First-principles data

CrSbF6 in R-3, #148 by PBEsol (remark: without LO-TO splitting) → highest phonon wavenumber at q = 0 (without LO–TO splitting) 556 cm^-1
CaPtCuSi2 in I-4m2, #119 by HSE06 (remark: without LO-TO splitting) → highest phonon wavenumber at q = 0 (without LO–TO splitting) 403 cm^-1
Ag2CdSiSeTe3 in Cm, #8 by HISS (remark: without LO-TO splitting) → highest phonon wavenumber at q = 0 (without LO–TO splitting) 400 cm^-1
CoMn7 in Fm-3m, #225, on the lattice of CoNi7 by HSE12 (remark: doubtful; without LO-TO splitting) → highest phonon wavenumber at q = 0 (without LO–TO splitting) 405 cm^-1
clausthalite (PbSe) by PET-OMAD-S (machine-learned potential) (remark: without LO-TO splitting) → highest phonon wavenumber at q = 0 (without LO–TO splitting) 49 cm^-1 [lab value: zone-centre TO phonon 5.4 meV (far-infrared reflection)]
orthorhombic Cu2GeSe3, +1% biaxial strain in the (010) plane by r2SCAN (remark: without LO-TO splitting) → highest phonon wavenumber at q = 0 (without LO–TO splitting) 267 cm^-1
Si3Ge2Sn in I-4m2, #119 by PET-OMat-S (machine-learned potential) (remark: without LO-TO splitting) → highest phonon wavenumber at q = 0 (without LO–TO splitting) 444 cm^-1
YPd6Si in P4/mmm, #123 by PBEsol (remark: without LO-TO splitting) → highest phonon wavenumber at q = 0 (without LO–TO splitting) 234 cm^-1
K2SrSnS4 in I-42m, #121, -4.5% biaxial strain in the (001) plane, other dimensions held by r²SCAN+D3(BJ) (remark: without LO-TO splitting) → highest phonon wavenumber at q = 0 (without LO–TO splitting) 342 cm^-1
NiGe in P4/nmm, on the lattice of NiSi by SevenNet-l3i5 (machine-learned potential) (remark: without LO-TO splitting) → highest phonon wavenumber at q = 0 (without LO–TO splitting) 343 cm^-1
AuBiOTe in P4/nmm, #129 by MACE-MPA-0 (machine-learned potential) (remark: without LO-TO splitting) → highest phonon wavenumber at q = 0 (without LO–TO splitting) 370 cm^-1
PtPd3 in Pm-3m, #221, on the lattice of PtNi3 by LDA (remark: without LO-TO splitting) → highest phonon wavenumber at q = 0 (without LO–TO splitting) 383 cm^-1
Al4NP2As in P-4m2, #115 by BEEF-vdW (remark: without LO-TO splitting) → highest phonon wavenumber at q = 0 (without LO–TO splitting) 508 cm^-1
Ba3NiO4 in R-3c, #167, -1.2% uniaxial strain along [11-20] by rigid-ion Morse (force field) (remark: without LO-TO splitting) → highest phonon wavenumber at q = 0 (without LO–TO splitting) 645 cm^-1
CsK3Cl4 in Cmmm, #65, +1.5% biaxial strain in the (010) plane by HSE06 (remark: without LO-TO splitting) → highest phonon wavenumber at q = 0 (without LO–TO splitting) 152 cm^-1
SrPbHgO2ICl in Cm by MACE-MPA-0 (machine-learned potential) (remark: without LO-TO splitting) → highest phonon wavenumber at q = 0 (without LO–TO splitting) 511 cm^-1
Li3ClI2 in Imm2, #44 by PET-OMat-S+D3(BJ) (machine-learned potential) (remark: without LO-TO splitting) → highest phonon wavenumber at q = 0 (without LO–TO splitting) 380 cm^-1
Rb2LaScS4 in P2/m, #10 by PBEsol (remark: without LO-TO splitting) → highest phonon wavenumber at q = 0 (without LO–TO splitting) 275 cm^-1
W3Nb in Cmcm, #63 by PET-OMAD-S (machine-learned potential) (remark: without LO-TO splitting) → highest phonon wavenumber at q = 0 (without LO–TO splitting) 250 cm^-1
Cs2TlTaSe4 in I-42m, #121 by PBEsol (remark: without LO-TO splitting) → highest phonon wavenumber at q = 0 (without LO–TO splitting) 274 cm^-1
HfSc3Ta4Ga4 in I4mm, #107, -4.5% uniaxial strain along [100] by PBEsol (remark: without LO-TO splitting) → highest phonon wavenumber at q = 0 (without LO–TO splitting) 282 cm^-1
Ti2W3 in R-3m, +2% biaxial strain in the (0001) plane by EAM (force field) (remark: without LO-TO splitting) → highest phonon wavenumber at q = 0 (without LO–TO splitting) 288 cm^-1
ScSb2Se2S2Br in C2/m, #12, +1% uniaxial strain along [010] by SevenNet-0+D3(BJ) (machine-learned potential) (remark: without LO-TO splitting) → highest phonon wavenumber at q = 0 (without LO–TO splitting) 279 cm^-1
SrMgAg5 in I-4m2, #119 by PBEsol (remark: without LO-TO splitting) → highest phonon wavenumber at q = 0 (without LO–TO splitting) 271 cm^-1